Computed values

## 3R-niobium(IV) sulfide, atomically thin sheet, number of layers: 2
rev-vdW-DF2 results
near-Fermi-level density of states (DOS, window half-width ≈ 0.2 eV): 0.921 states/eV per atom

## RuPt4, (001) film, about 14 Å thick ({110} on the underlying cubic axes), with Ni for the outermost Pt
DFT-PBEsol results
near-Fermi-level density of states (DOS, window half-width ≈ 0.2 eV): 1.327 states/eV per atom